Simulation summary

RhAg2F8 (C2/m) by DFT-r2SCAN => magnetic moment 0.14 μB/atom
CoNaK₂N₆O₁₂ (Fm-3, cubic), V_O× center, 44-atom cell by DFT-HSE06 => mean outward shift of the defect site's first shell of neighbours -0.153 Å, largest shift of a host atom 0.305 Å
Au₂Nb (P6/mmm, hexagonal), Zr_Au center, 8.33% Zr by rVV10 => density of states within about 0.4 eV of the Fermi level 0.693 states/eV per atom
Sn₂GeSi₂ (C2/m, monoclinic) by DFT-HSE06 (remark: doubtful) => calculated smallest direct gap 0.426 eV
Al₅AsSb₄ (Imm2, orthorhombic), (100) surface plane, 8.6 Å film by DFT-HSE06 => mean distance to the nearest neighbour 2.571 Å, distance between the film's outermost nuclei 7.102 Å, shortest distance between two atoms 2.427 Å
Zn₃Cu₂Rh₂ (R-3m, rhombohedral), (0001) surface plane, 6.0 Å film by DFT-HSE06 => calculated band gap 0.00 eV
Nb₂Hf₃C₃N₂ (I4/mmm, tetragonal), (110) surface plane, 9.0 Å film by HSEsol => density of states within about 0.2 eV of the Fermi level 0.210 states/eV per atom
GaBNP (P3m1, trigonal), B_Ga× center, 36-atom cell, from the pure elements by DFT (LDA) (remark: doubtful: it includes the strain energy of another functional's geometry) => formation energy 0.86 eV
Cu3AsS4 (Pmn21), Au substituting for As, 1 in 4 by PBEsol+D3(BJ) => calculated gap between filled and empty levels 0.000 eV
Pd₃RhHf₄ (Pm, monoclinic), Ag_Pd center (site 2 of 3), 1 in 12 by DFT-r2SCAN => density of states within about 0.4 eV of the Fermi level 0.722 states/eV per atom
BiAu₃Ca₂ (P6/mmm, hexagonal), Sc_Ca center (next to 12 Au and 2 Ca), 1 in 12 by DFT-r2SCAN => substitution energy 0.29 eV
InNi₃ (P6₃/mmc, hexagonal), (0001) surface plane, 4.2 Å film by HSE12s (remark: doubtful: it includes the strain energy of another functional's geometry) => surface energy 0.60 J/m2
Cu₂NiCo₂ (I4mm, tetragonal) by DFT-HSE06 (remark: doubtful: the cells may be in different spin or electronic states, so their differences needn't come from the stated change) => magnetic moment 0.89 μB/atom
Mg₂Ge (P4/nmm, tetragonal), Al_Mg center (12-fold site), 1 in 16 by SOGGA11 => density of states within about 0.4 eV of the Fermi level 0.218 states/eV per atom
AlGa₂N₃ (C222₁, orthorhombic), V_Ga× center (site 1 of 2), 48-atom cell by DFT-r2SCAN => net spin moment of the cell 3 μB, largest spin moment on one atom 0.544 μB
Sr3Ir4Sn4 (I-42m), neutral Sn-on-Sr antisite, 33-atom cell, from the pure elements by DFT-PBEsol => formation energy 2.25 eV